[r2SCAN+rVV10] a-TiO2 slab with 4.1 surface OH per nm², reaction O-H* + HfCp2Cl2 → O-Hf(C5H5)2Cl* + HCl (HfCp2Cl2 = dichlorobis(cyclopentadienyl)hafnium), in-plane cell area 1.46 nm² (remark: one patch of a glass that a learned potential made): newly formed Hf-O bond length in the product = 1.97 Å
[LAK ΔSCF on r2SCAN geometries] amorphous In-Ga-Zn-O (In:Ga:Zn = 3:1:2), O atom (of those within 4 Å) whose 1s level changes most at interstitial H (charge -1) (remark: not checked against measurements; a learned potential made the glass; some sites aren't minima in HSE06; some sites include a lasting rearrangement of the glass; most sites probably have a lower form): O 1s binding energy shift scatter (1σ, 22 sites) = 0.32 eV
[r2SCAN ΔSCF] cubic scandium(III) oxide (#206), v_{O}-v_{O} complex, charge 0, atom: O with 4 Sc at 2.10 to 2.15 Å, 2.7 Å from the defect (remark: such values missed their lab check): O 1s core-level shift relative to the perfect crystal = -0.01 eV, initial-state term of ΔEB(O 1s) (defective minus perfect crystal) = 0.13 eV, final-state relaxation contribution to the O 1s BE shift from the perfect-lattice value = -0.14 eV
[RPBE-D3//r2SCAN+rVV10] GaCl3 on clean amorphous InGaZnO4, molecular adsorption, coverage 0.86 nm⁻² (remark: not checked against measurements; partly dissociated, with a bond stretched by over 18%; one small patch, and a learned potential made the glass; counts from the monomer, though the vapour can be largely dimers): adsorption energy, defined as E(adsorbate/surface) − E(surface) − E(free adsorbate) = -2.36 eV
[r2SCAN ΔSCF] non-crystalline In-Zn oxide of metal composition In:Zn = 1:5, Zn atom (neighbours O at 1.90, 1.91 and 1.93 Å; nearest metal Zn at 3.09 Å; 2.34 Å from the defect) at an O vacancy (charge +2; the missing O was bonded to 4 Zn; nearest metals Zn at 1.9 Å, Zn at 2.3 Å, Zn at 2.3 Å, Zn at 2.6 Å and Zn at 3.1 Å) (remark: not checked against measurements; a learned potential made the glass; without the cell's charged background, about 0.2 eV higher per unit of positive charge): core-electron binding energy shift ΔCEBE of Zn 2p from the Zn mean in the defect-free film = 0.60 eV
[r2SCAN+rVV10] slab of AlN(0001) passivated with NH2 on ¾ of its uppermost Al atoms and NH3 on the remaining ¼, after one-for-one replacement of NH2 by Cl to a coverage of 6.0 Cl/nm², 1.00 nm² slab cell (remark: a rebuilt layer, which a real surface needn't reach; from a provisional projection; the polar slab has an unscreened field): mean ICOHP of the intact Al–N back bonds before modification, for surface Al bonded to 1 Cl of the added atoms = -5.56 eV, bond-averaged ICOHP for intact back bonds from surface Al with 1 added Cl to neighboring N, after modification = -5.60 eV
[harmonic transition-state theory on rev-vdW-DF2] Ru(cyclo-CH2CHCHCHCHCH)* → Ru* + cyclo-CH2CHCHCHCHCH* on Ru(0001) (remark: this method missed its lab check on barriers; the path may rise further; only an estimate, as no saddle converged): log10(kf/s⁻¹) at 200 °C = 4.3, log10(kf/s⁻¹) at 300 °C = 5.7, log10(kf/s⁻¹) at 400 °C = 6.7, base-10 logarithm of the per-site reverse rate constant in s⁻¹ at 300 °C and unit coverages = 1.4
[PBEsol on r2SCAN+rVV10 geometries] Si_Hf at the 180° domain wall on (010) in polar orthorhombic HfO2 (space group Pca2_1), with the tetragonal pattern reversed and the polar layers in register, which is locally Pbca, at +1% biaxial strain across the polar axis, charge 0, defect at (0, 0, 0) of the non-polar parent's cell, one defect per 53 Å² of wall (remark: not checked against measurements): defect binding energy at the domain wall, where positive values favor binding = -0.003 eV, defect energy offset between the two domains, magnitude = 0.000 eV
[ωB97M-V/SMD//B3LYP-D4] Ge-Sn oxidation reaction of GeF3-SnH3 (a molecular model of GeSn) with aqueous peroxyacetic acid, 3 more waters included explicitly, 1 mol dm⁻³ etchant, oxidation proceeds stepwise (remark: this method missed its lab check): ΔEel(separated reactants → reactant complex) = -28.9 kJ/mol, electronic energy of the first intermediate relative to the separated reactants (with the bond whole) = -36.3 kJ/mol, electronic energy of the second transition state relative to the separated reactants (Sn-O forms, Ge-Sn breaks and H transfer) = -1.3 kJ/mol, electronic energy of the second intermediate relative to the separated reactants (with the bond broken and nothing in its place) = -33.0 kJ/mol, electronic energy change from the separated reactants to transition state 3 (hydrogen transfer) = -7.3 kJ/mol, electronic energy of the third intermediate relative to the separated reactants (with the bond broken and nothing in its place) = -35.8 kJ/mol
[HSE06-D3//r2SCAN+rVV10] HCHO on the (0001) face of low-quartz SiO2 bearing 9.7 geminal silanol groups per nm², coverage 0.70 per nm², reacted: CH3O2 (with OH from the surface, on Si) (remark: the same calculation in r2SCAN+rVV10 missed its lab check; other products may be lower): reactive chemisorption energy, gas-phase reference (negative = exothermic) = -0.83 eV
[ωB97M-V//r2SCAN+rVV10] F-terminated amorphous Al2O3 (7.2 F nm⁻²), reaction MoOCl4 → MoOCl3* + Cl*, in-plane cell area 1.11 nm² (remark: r2SCAN+rVV10 missed its lab check on barriers; includes a rearrangement of the surface; one patch of a glass that a learned potential made; the slab has a lower form): activation barrier from the adsorbed state = 0.53 eV
[PBE0-D3(BJ)//ωB97X-D3(BJ)] gas-phase ion-pair formation e⁻ + BCl(NMe2)2 → B(NMe2)2⁺ + Cl⁻ + e⁻ (remark: not checked against measurements): thermodynamic energy threshold E_thr at 0 K = 6.63 eV
[r2SCAN] wz-GaN with Sc on 16.7% of all cation sites, ordered into alternate cation layers along c, stress: 0, cell: Ga40Sc8N48, polarization switching: homogeneous, path: via layered hexagonal: half of the polarisation reversal 2P_s along the c-axis = 125.9 μC/cm²
[r2SCAN] tantalum(III) nitride (#187), boron hopping between interstitial positions, at the rate-limiting saddle point for three-dimensional migration, B adjacent to 1 N and 2 Ta, while at equilibrium B replaces one N and pushes it off its site: B Bader charge = 0.40 e, volume of the B atom's Bader basin = 5.3 Å^3
[RPBE//rev-vdW-DF2] dissociation of adsorbed CH3 into adsorbed CH2 and H on Mo(110): activation barrier relative to the adsorbed reactant = 0.69 eV
[HSE06-D3(BJ)//r2SCAN+rVV10] amorphous Si2N2O terminated with 1.7 NH2, 3.4 OH and 3.4 NH groups per nm², etch step (*NH)2(*O)Si(OH) + HF(g) → (*NH)(*O)SiF(OH) + *NH2 (HF breaking the Si-N back bond), reacting Si: initial d(Si-O) = 1.62, 1.66 Å, d(Si-N) = 1.70, 1.73 Å, 1.73 Å bond broken, 1.18 nm² supercell (remark: not checked against measurements; its edge-sharing tetrahedra may be unusually reactive; one patch of a glass that a learned potential made; one site of one small amorphous model; the surface is metastable, as it has a lower form): relative energy of the product (separated reactants = 0) = -0.89 eV
[one-shot HSE06 on r2SCAN+rVV10 orbitals and geometries] substrate-free HfO2 film 12 cation layers thick, cut parallel to the (110) plane of the monoclinic P21/c crystal, pristine surface (remark: this method missed its lab check; the k-mesh can miss a band edge): ionization energy from the bulk VBM averaged over both surfaces = 6.95 eV
[rev-vdW-DF2] Al substituting for Ni at the coincidence interface of NiAl(110) with two sheets of graphene, antisite coverage 1 atom per 1.04 nm², 9 surface cells matched to 20, twisted by 30°, graphene lattice strained 0.8% and -1.2% (remark: the same calculation in r2SCAN missed its lab check; an idealized interface, with no sites tried inside the graphene): Rice–Wang change in the work of separation per antisite atom on the NiAl fracture surface (negative if embrittling) = 0.02 eV
[harmonic transition-state theory on rev-vdW-DF2] cyclo[C(CH3)(O)CHCHCHCH]* → CH3C(O)CHCHCHCH* on Rh(211) (remark: this method missed its lab check on barriers): log10(kf/s⁻¹) at 200 °C = 5.2, log10(kf/s⁻¹) at 300 °C = 6.6, log10(kf/s⁻¹) at 400 °C = 7.6, log10 kr (s⁻¹) for the reverse reaction at 300 °C = 2.5
[a collision-limit estimate on ωB97M(2)//PBE0-D3(BJ)] gas-phase reaction W(OMe)5 → W(OMe)4 + OMe (remark: not checked against measurements): log10 of the upper limit to the high-pressure-limit rate constant (s⁻¹) at 200 °C = -15.9, log10 of the upper limit to the high-pressure-limit rate constant (s⁻¹) at 300 °C = -9.9, log10 of the upper limit to the high-pressure-limit rate constant (s⁻¹) at 400 °C = -5.7
[LAK on r2SCAN geometries] Cl-doped β-Ga2O3 (C2/m, 5.56% of O sites substituted, 3.2×10²¹ cm⁻³), periodic array of neutral dopants, site beside 3 Ga (1 of them tetrahedral), at the undoped r2SCAN lattice, no spin-orbit coupling (remark: the same calculation in HSE06 missed its lab check): calculated change in Eg with doping (host-like valence edge to host-like conduction edge) = 0.009 eV
[PBE0-D4//rev-vdW-DF2] solid CH8BN (SMILES [BH3-][NH2+]C), molecular crystal, space group Pnma, Z = 4 (remark: the same calculation in rev-vdW-DF2 missed its lab check on differences between like compounds): magnitude of the static lattice energy (vibrations neglected) = 87.3 kJ/mol, molar sublimation enthalpy Δ_subH_m(298 K) = 81.9 kJ/mol, change in D4 dispersion energy on sublimation (static, gas minus crystal) = 33.3 kJ/mol
[r2SCAN+rVV10] w-CdSe with a 180° domain wall on (10-10), IDB* (zigzag) inversion domain wall, biaxial strain -3% normal to the polar axis (remark: not checked against measurements; small changes of the gap are unreliable): calculated E_gap (of a single domain, on the supercell's k-mesh) = 0.99 eV, calculated E_gap (with the walls, on the supercell's k-mesh) = 1.03 eV, valence band maximum relative to that of a single domain = 0.01 eV, ΔE_CBM (vs. single domain) = 0.04 eV
[DD-PBE0] V_O in a-Ga-Zn-O (Ga:Zn = 1:2), 156-atom model no. 1, EF = E_CBM, chemical potential from ½O2 (remark: a learned potential made the glass; not checked against measurements): formation energy E^f[X^q] of the lowest-energy site, q = +2 = 4.00 eV, formation energy E^f[X^q] of the lowest-energy site, q = 0 = 2.84 eV
[ωB97X-D3(BJ)] gaseous Nb(NtBu)(NEt2)2⁻, singlet, anion of: (tert-butylimido)bis(diethylamido)niobium: shortest center-to-ligand Nb-N distance = 1.777 Å, maximum centre-to-ligand Nb–N distance = 2.034 Å, smallest N–Nb–N bond angle = 113 deg, maximum N-Nb-N angle = 128 deg
[r2SCAN with spin–orbit coupling] Sr2Au6Zn3 (#167), r2SCAN lattice parameters and atomic positions: product of bulk resistivity and electron mean free path for current along a, with constant mean free path = 19.5 ×10⁻¹⁶ Ω m², ρλ along the c axis at constant λ = 20.1 ×10⁻¹⁶ Ω m², resistivity times electron mean free path (same λ for all states, from the directional mean of the conductivity) = 19.7 ×10⁻¹⁶ Ω m²
[r2SCAN] non-crystalline In-Ga oxide of metal composition In:Ga = 1:2, O atom (bonded to 3 Ga; 3.00 Å from the defect) at an O vacancy holding one H (charge +1; as H on metal; the missing O was bonded to 1 In and 2 Ga; nearest metals Ga at 1.9 Å, Ga at 2.0 Å, In at 2.3 Å, In at 3.3 Å and Ga at 3.5 Å) (remark: not checked against measurements; a learned potential made the glass; without the cell's charged background, about 0.2 eV higher per unit of positive charge; with the core hole its sign may differ): initial-state chemical shift of the O 1s binding energy from its mean in the defect-free film = 1.05 eV, initial-state ΔBE(O 1s) vs. the same atom without the defect = 0.42 eV
[PBEsol on HSE06 geometries] elemental silicon, B_{Si}-Zn_{Si} complex, charge 0, spin 1/2, about Cs symmetry, nucleus: Si with 3 Si at 2.32 to 2.36 Å and 1 Zn at 2.42 Å, with the most spin, mean of 2 alike (remark: the ground state is unsure; probably depends on the cell's size; the isotropic part lacks core polarization): isotropic hyperfine constant a(²⁹Si) = -33.3 MHz, ²⁹Si anisotropic hyperfine parameter b (with A∥ = a + 2b) = -13.3 MHz
[HSE06] cubic boron monoarsenide, v_{As}-v_{B} complex, most stable geometry for each charge state (remark: a charge isn't stable at this strain; not checked against measurements): formation energy shift for q = +1 at EF = EV under -2% in-plane biaxial strain on (001), energetically preferred orientation = 35 meV, formation energy at -1% strain under [110] uniaxial stress relative to the unstrained crystal, charge state +1, energetically most favourable orientation, Fermi level at the valence band maximum = 48 meV
[scalar-relativistic r2SCAN] isolated Be⁰–Ta⁰ atom pair, putative electronic ground state: HOMO energy at 1 Å = -3.53 eV, HOMO energy at 1.1 Å = -3.66 eV, HOMO energy at 1.2 Å = -3.82 eV, HOMO energy at 1.3 Å = -3.95 eV, HOMO energy at 1.4 Å = -4.11 eV, HOMO energy at 1.5 Å = -4.16 eV
[DD-r2SCAN] ordered Hf0.5Zr0.5O2 (#7), point defect Al_{Zr}, ordered phase of the alloy, minimum-energy defect configuration at each q (remark: not checked against measurements): minimum principal component of the elastic dipole tensor, charge state -1, Fermi level at the valence band maximum (positive for expansion) = -9.0 eV, middle of the three eigenvalues of the elastic dipole P, charge state q = -1, Fermi level pinned at the VBM, P > 0 for expansion = -6.6 eV, highest elastic dipole principal value for the defect with charge -1, Fermi level at the top of the valence band (expansion positive) = 4.0 eV
[scalar-relativistic CCSD(T)] isolated Cd⁰–Hf⁰ atom pair, for the lowest-energy unrestricted determinant found (remark: unlike r2SCAN's): number of excess majority-spin electrons at a distance of 2 Å = 2